{"compound": "Pd7 Rh2", "space_group": "P-31m", "system": "neutral Rh-on-Pd antisite defect (Rh_Pd) (next to 6 Pd and 6 Rh), 27-atom cell, Pd-rich", "method": "OFR2", "remark": "doubtful: it includes the strain energy of another functional's geometry", "defect formation enthalpy ΔHf [eV]": -0.13}
{"compound": "C7 Hf6 V1", "space_group": "C2/m", "system": "neutral Hf vacancy (Vac_Hf) (site 3 of 3), 42-atom cell, from the pure elements", "method": "optB88-vdW", "remark": "doubtful: it includes the strain energy of another functional's geometry", "defect formation enthalpy ΔHf [eV]": 8.46}
{"compound": "C3 Ta2 Ti1", "space_group": "Pmmm", "system": "neutral Ti-on-Ta antisite defect (Ti_Ta) (site 2 of 3), 48-atom cell, from the pure elements", "method": "DFT-HSE06", "remark": "doubtful: it includes the strain energy of another functional's geometry", "defect formation enthalpy ΔHf [eV]": -0.53}
{"compound": "Al10 Cu2 Pt3", "space_group": "I4/mmm", "system": "neutral Al-on-Pt antisite defect (Al_Pt) (site 1 of 2), 30-atom cell, from the pure elements", "method": "r2SCAN+SOC", "remark": "doubtful: it includes the strain energy of another functional's geometry", "defect formation enthalpy ΔHf [eV]": 3.07}
{"compound": "O9 Sc2 Y4", "space_group": "C2/m", "system": "neutral Sc vacancy (V_Sc), 30-atom cell, from the pure elements", "method": "DFT (LDA)", "remark": "doubtful: it includes the strain energy of another functional's geometry", "defect formation enthalpy ΔHf [eV]": 11.09}
{"compound": "Br3 Ca3 Sb1", "space_group": "Pm-3m", "system": "neutral Br-on-Sb antisite defect (Br_Sb), 28-atom cell, from the pure elements", "method": "DFT (LDA)", "remark": "doubtful: it includes the strain energy of another functional's geometry", "defect formation enthalpy ΔHf [eV]": 0.75}
{"compound": "Ga1 Hf1 S1", "space_group": "P4/nmm", "system": "neutral Ga vacancy (V_Ga), 24-atom cell, from the pure elements", "method": "DFT-HSE06", "remark": "doubtful: it includes the strain energy of another functional's geometry", "defect formation enthalpy ΔHf [eV]": 1.42}
{"compound": "V1 W1", "space_group": "Fd-3m", "system": "neutral vanadium-on-W antisite defect, 32-atom cell, V-rich", "method": "PET-OMAD-S (machine-learned potential)", "defect formation enthalpy ΔHf [eV]": -0.01}
{"compound": "In4Se3S", "space_group": "P3m1", "system": "neutral In vacancy (site 4 of 4), 32-atom cell, from the pure elements", "method": "PET-OMat-S+D3(BJ) (machine-learned potential)", "defect formation enthalpy ΔHf [eV]": 2.63}
{"compound": "Cl6 K1 Ni1 Rh1", "space_group": "P312", "system": "neutral Cl vacancy (V_Cl), 27-atom cell, from the pure elements", "method": "DFT-HSE06", "remark": "doubtful: it includes the strain energy of another functional's geometry", "defect formation enthalpy ΔHf [eV]": 2.11}
{"compound": "TiV2Si6", "space_group": "C222", "system": "neutral V vacancy, 36-atom cell, from the pure elements", "method": "DFT-r2SCAN", "defect formation enthalpy ΔHf [eV]": 3.81}
{"compound": "Ca2 N1", "space_group": "R-3m", "system": "neutral N vacancy (V_N), 36-atom cell, N-rich", "method": "MACE-MPA-0 (machine-learned potential)", "defect formation enthalpy ΔHf [eV]": 2.44}
{"compound": "Ge1 H2 S1", "space_group": "Cm", "system": "neutral S-on-Ge antisite defect (S_Ge), 36-atom cell, from the pure elements", "method": "DFT-HSE06", "remark": "doubtful: it includes the strain energy of another functional's geometry", "defect formation enthalpy ΔHf [eV]": 2.48}
{"compound": "Co2 Ni1 Pt1", "space_group": "P4/mmm", "system": "neutral Co-on-Ni antisite defect (Co_Ni), 32-atom cell, from the pure elements", "method": "r2SCAN+rVV10", "defect formation enthalpy ΔHf [eV]": 0.19}
{"compound": "C1 Ge7", "space_group": "P-43m", "system": "neutral Ge vacancy (V_Ge) (next to 1 C), 32-atom cell, C-rich", "method": "DFT-PBEsol", "defect formation enthalpy ΔHf [eV]": 1.94}
{"compound": "PtSnTa2Se8", "space_group": "P3m1", "system": "neutral Ta vacancy (site 1 of 2), 36-atom cell, from the pure elements", "method": "HSE06+D3(BJ)", "remark": "doubtful: it includes the strain energy of another functional's geometry", "defect formation enthalpy ΔHf [eV]": 3.84}
{"compound": "Ge1 Ir1 Sr2", "space_group": "Amm2", "system": "neutral native Ir interstitial (Ir_i), 32-atom cell, from the pure elements", "method": "DFT-r2SCAN", "remark": "doubtful: it includes the strain energy of another functional's geometry", "defect formation enthalpy ΔHf [eV]": 1.49}
{"compound": "Co1 Ni1 Pt1 Si3", "space_group": "R3m", "system": "neutral Pt-on-Ni antisite defect (Pt_Ni), 24-atom cell, from the pure elements", "method": "DFT-r2SCAN", "defect formation enthalpy ΔHf [eV]": 0.01}
{"compound": "Cd1 K2 Sn1", "space_group": "Cmcm", "system": "neutral Cd vacancy (V_Cd), 32-atom cell, from the pure elements", "method": "SCAN+rVV10", "remark": "doubtful: it includes the strain energy of another functional's geometry", "defect formation enthalpy ΔHf [eV]": 1.43}
{"compound": "Ca1 Mn1 Ni1 P2", "space_group": "I-4m2", "system": "neutral Mn vacancy (V_Mn), 25-atom cell, from the pure elements", "method": "AM05", "remark": "doubtful: it includes the strain energy of another functional's geometry", "defect formation enthalpy ΔHf [eV]": 0.81}
{"compound": "Ag1 Cd2 Ce1", "space_group": "Fm-3m", "system": "neutral Ce vacancy (V_Ce), 32-atom cell, from the pure elements", "method": "TM", "remark": "doubtful: it includes the strain energy of another functional's geometry", "defect formation enthalpy ΔHf [eV]": 0.62}
{"compound": "Co5NiAg2", "space_group": "Cm", "system": "neutral Ag vacancy (next to 2 Ag and 11 Co), 24-atom cell, from the pure elements", "method": "DFT-PBEsol", "defect formation enthalpy ΔHf [eV]": 1.11}
{"compound": "Nb1 V1 W2", "space_group": "F-43m", "system": "neutral Nb-on-W antisite defect (Nb_W) (next to 4 V and 4 W), 32-atom cell, from the pure elements", "method": "PET-MAD-S 1.6 (machine-learned potential)", "defect formation enthalpy ΔHf [eV]": 0.27}
{"compound": "Pb1 Rb2 S4 Th1", "space_group": "P2/m", "system": "neutral Pb-on-Th antisite defect (Pb_Th), 32-atom cell, from the pure elements", "method": "DFT (LDA)", "remark": "doubtful: it includes the strain energy of another functional's geometry", "defect formation enthalpy ΔHf [eV]": 6.38}
{"compound": "Sn3Ge2", "space_group": "C2", "system": "neutral Ge vacancy (site 2 of 4), 30-atom cell, Ge-rich", "method": "MACE-MPA-0 (machine-learned potential)", "defect formation enthalpy ΔHf [eV]": 0.78}
{"compound": "Al5 Ba3 Sn1 Sr2", "space_group": "P-6m2", "system": "neutral Sr vacancy (V_Sr), 33-atom cell, from the pure elements", "method": "DFT-HSE06", "remark": "doubtful: it includes the strain energy of another functional's geometry", "defect formation enthalpy ΔHf [eV]": 1.36}
{"compound": "CrFe4Rh", "space_group": "F-43m", "system": "neutral Fe-on-Rh antisite, 24-atom cell, from the pure elements", "method": "DFT-PBEsol", "remark": "doubtful", "defect formation enthalpy ΔHf [eV]": 0.62}
{"compound": "Ir1 Ni1 Si1", "space_group": "P4/nmm", "system": "neutral Si-on-Ni antisite defect (Si_Ni), 24-atom cell, from the pure elements", "method": "DFT-PBEsol", "defect formation enthalpy ΔHf [eV]": -0.02}
{"compound": "Co2 Fe1 Hf3", "space_group": "P-3m1", "system": "neutral Hf-on-Co antisite defect (Hf_Co) (site 2 of 3), 36-atom cell, from the pure elements", "method": "PET-OMat-S (machine-learned potential)", "defect formation enthalpy ΔHf [eV]": 2.65}
{"compound": "Al2 Ga1 P2 Sb1", "space_group": "Imm2", "system": "neutral Al vacancy (V_Al) (next to 4 P), 30-atom cell, from the pure elements", "method": "r2SCAN+D3(BJ)", "remark": "doubtful: it includes the strain energy of another functional's geometry", "defect formation enthalpy ΔHf [eV]": 4.66}
{"compound": "NbW4Mo5", "space_group": "P4/mmm", "system": "neutral Nb vacancy, 40-atom cell, from the pure elements", "method": "DFT-PBEsol", "defect formation enthalpy ΔHf [eV]": 4.33}
{"compound": "Cu1 Ga1 Ir1 Pd1", "space_group": "F-43m", "system": "neutral Pd vacancy (V_Pd), 32-atom cell, from the pure elements", "method": "GAM", "defect formation enthalpy ΔHf [eV]": 2.38}